SrSnS2 in P4/mmm, tetragonal | HSEsol | theoretical band-gap energy 0.19 eV
MgCd3Hg2Te6 in P3m1, +3.6% uniaxial strain along [1-100] | TPSSh | theoretical band-gap energy 0.70 eV
In4SnSb in P4/mmm, tetragonal | DFT (PBEsol) | theoretical band-gap energy 0.00 eV
SrY2F8 in C2/m, monoclinic, -1.5% uniaxial strain parallel to [001] | HISS | theoretical band-gap energy 10.57 eV
SrLaSbS in R3m, rhombohedral, in the SrLaAsS lattice | HISS+SOC | theoretical band-gap energy 0.19 eV
Ti2Nb4NiRu5 in I4/mmm | BEEF-vdW | theoretical band-gap energy 0.00 eV
VW in P4/nmm, tetragonal | WC | theoretical band-gap energy 0.00 eV
MgCaO2 in R-3m | hybrid DFT (HSE06) | theoretical band-gap energy 5.99 eV